{"formula": "D022-Ga3Ti", "case": "-0.5% biaxial strain in the (001) plane", "xc": "r2SCAN", "density of states N(E) averaged over approximately EF ± 0.2 eV [states/eV per atom]": 0.322, "⟨vF⟩ [10⁵ m/s]": 6.182, "strain energy [meV atom⁻¹]": 0.624, "average in-plane stress (σxx + σyy)/2 (tensile > 0) [GPa]": -1.388}
{"formula": "TiIrAl", "sg": "I4mm", "xc": "PBEsol", "density of states N(E) averaged over approximately EF ± 0.2 eV [states/eV per atom]": 0.852, "⟨vF⟩ [10⁵ m/s]": 2.374, "Voigt–Reuss–Hill shear modulus [GPa]": 80.34, "E_Hill [GPa]": 209.3, "elastic stiffness constant C11 [GPa]": 315.3, "elastic stiffness constant C12 [GPa]": 100.5}
{"formula": "Al3Ag", "sg": "Pm-3m, cubic", "xc": "LDA", "density of states N(E) averaged over approximately EF ± 0.2 eV [states/eV per atom]": 0.337}
{"formula": "HfWSi", "sg": "I4mm, tetragonal", "xc": "PBE", "density of states N(E) averaged over approximately EF ± 0.2 eV [states/eV per atom]": 0.453, "⟨vF⟩ [10⁵ m/s]": 4.149}
{"formula": "hexagonal MoP", "case": "at 2 GPa", "xc": "PBEsol", "density of states N(E) averaged over approximately EF ± 0.2 eV [states/eV per atom]": 0.379, "⟨vF⟩ [10⁵ m/s]": 6.362, "Voigt–Reuss–Hill shear modulus [GPa]": 149.1, "E_Hill [GPa]": 372.3, "elastic stiffness constant C11 [GPa]": 377.7, "elastic stiffness constant C12 [GPa]": 139.1}
{"formula": "Cu3Au-type Ir3Hf", "xc": "optB88-vdW", "density of states N(E) averaged over approximately EF ± 0.2 eV [states/eV per atom]": 0.742, "⟨vF⟩ [10⁵ m/s]": 4.869}
{"formula": "Ti2NbCN2", "sg": "I4/mmm", "xc": "PBEsol", "density of states N(E) averaged over approximately EF ± 0.2 eV [states/eV per atom]": 0.342, "Voigt–Reuss–Hill shear modulus [GPa]": 207.2, "E_Hill [GPa]": 506.6, "elastic stiffness constant C11 [GPa]": 564.3, "elastic stiffness constant C12 [GPa]": 230.4, "elastic stiffness constant C13 [GPa]": 114.4}
{"formula": "ε-HfH2", "case": "+1.6% biaxial strain in the (001) plane", "xc": "PBE", "density of states N(E) averaged over approximately EF ± 0.2 eV [states/eV per atom]": 0.148}
{"formula": "Al3Au", "sg": "P63/mmc, hexagonal", "xc": "PBE", "density of states N(E) averaged over approximately EF ± 0.2 eV [states/eV per atom]": 0.447}
{"formula": "B2 YRh", "sg": "Pm-3m, cubic", "xc": "r2SCAN+SOC", "density of states N(E) averaged over approximately EF ± 0.2 eV [states/eV per atom]": 0.495, "⟨vF⟩ [10⁵ m/s]": 5.128}
{"formula": "MoRu", "sg": "P-3m1, trigonal", "case": "on the lattice of RuIr", "xc": "PBEsol", "density of states N(E) averaged over approximately EF ± 0.2 eV [states/eV per atom]": 0.874, "⟨vF⟩ [10⁵ m/s]": 4.545, "isotropically averaged Drude plasma energy [eV]": 6.897, "Drude plasma frequency for light polarized in the basal plane [eV]": 7.490, "ωp ∥ c [eV]": 5.521, "directionally averaged resistivity–mean free path product [10⁻¹⁶ Ω m²]": 6.052}
{"formula": "Au2LaB2", "sg": "I4/mmm, tetragonal", "case": "on the lattice of LaCo2B2", "xc": "PBE", "density of states N(E) averaged over approximately EF ± 0.2 eV [states/eV per atom]": 0.413}
{"formula": "VIr3", "sg": "Pm-3m", "xc": "PBEsol", "density of states N(E) averaged over approximately EF ± 0.2 eV [states/eV per atom]": 0.553, "⟨vF⟩ [10⁵ m/s]": 4.764, "Voigt–Reuss–Hill shear modulus [GPa]": 239.8, "E_Hill [GPa]": 587.0, "elastic stiffness constant C11 [GPa]": 597.0, "elastic stiffness constant C12 [GPa]": 233.6}
{"formula": "Nb2CN", "sg": "P-6m2, hexagonal", "xc": "PBE", "density of states N(E) averaged over approximately EF ± 0.2 eV [states/eV per atom]": 0.417}
{"formula": "Pt5Y", "sg": "P6/mmm, hexagonal", "xc": "PBEsol", "density of states N(E) averaged over approximately EF ± 0.2 eV [states/eV per atom]": 0.685, "isotropically averaged Drude plasma energy [eV]": 5.301, "Drude plasma frequency for light polarized in the basal plane [eV]": 4.650, "ωp ∥ c [eV]": 6.409, "directionally averaged resistivity–mean free path product [10⁻¹⁶ Ω m²]": 9.588, "in-plane ρ0 × λ (⊥ c) [10⁻¹⁶ Ω m²]": 12.47}
{"formula": "TiAgCuRu", "sg": "P4mm", "xc": "r2SCAN", "density of states N(E) averaged over approximately EF ± 0.2 eV [states/eV per atom]": 0.301, "⟨vF⟩ [10⁵ m/s]": 4.041}
{"formula": "L12 Pt3Y", "xc": "PBEsol", "density of states N(E) averaged over approximately EF ± 0.2 eV [states/eV per atom]": 0.685, "⟨vF⟩ [10⁵ m/s]": 4.065, "isotropically averaged Drude plasma energy [eV]": 5.042, "directionally averaged resistivity–mean free path product [10⁻¹⁶ Ω m²]": 10.16}
{"formula": "CsCl-type AlIr", "case": "at 6 GPa", "xc": "PBEsol", "remark": "doubtful", "density of states N(E) averaged over approximately EF ± 0.2 eV [states/eV per atom]": 0.217}
{"formula": "Os", "sg": "P63/mmc", "case": "at 1.5 GPa", "xc": "r2SCAN", "density of states N(E) averaged over approximately EF ± 0.2 eV [states/eV per atom]": 0.552, "⟨vF⟩ [10⁵ m/s]": 8.247, "isotropically averaged Drude plasma energy [eV]": 8.646, "Drude plasma frequency for light polarized in the basal plane [eV]": 8.116, "ωp ∥ c [eV]": 9.618, "directionally averaged resistivity–mean free path product [10⁻¹⁶ Ω m²]": 5.571}
{"formula": "VC2", "sg": "P6/mmm, hexagonal", "case": "on the lattice of VB2", "xc": "r2SCAN", "density of states N(E) averaged over approximately EF ± 0.2 eV [states/eV per atom]": 0.738, "⟨vF⟩ [10⁵ m/s]": 4.587, "spin polarization ratio near the Fermi energy [%]": 46.72, "max. atomic spin moment ms [μ_B]": 0.974}
{"formula": "B2 CoAl", "sg": "Pm-3m", "case": "at 3 GPa", "experiment": "CoAl (B2, Pm-3m) at ambient pressure: Young's modulus 300 GPa (250 K)", "xc": "PBEsol", "density of states N(E) averaged over approximately EF ± 0.2 eV [states/eV per atom]": 0.388, "⟨vF⟩ [10⁵ m/s]": 2.979, "Voigt–Reuss–Hill shear modulus [GPa]": 125.0, "E_Hill [GPa]": 312.4, "elastic stiffness constant C11 [GPa]": 321.3, "elastic stiffness constant C12 [GPa]": 150.5}
{"formula": "CuTi", "sg": "P3m1, trigonal", "xc": "LDA", "remark": "doubtful: it relaxed to a cell whose proportions differ from the given one's by over 8%", "density of states N(E) averaged over approximately EF ± 0.2 eV [states/eV per atom]": 0.778, "⟨vF⟩ [10⁵ m/s]": 2.799}
{"formula": "Ti3Sb", "sg": "P63/mmc, hexagonal", "xc": "r2SCAN+SOC", "density of states N(E) averaged over approximately EF ± 0.2 eV [states/eV per atom]": 1.321}
{"formula": "Al3NiPtRh", "sg": "P4mm, tetragonal", "xc": "PW91", "density of states N(E) averaged over approximately EF ± 0.2 eV [states/eV per atom]": 0.359}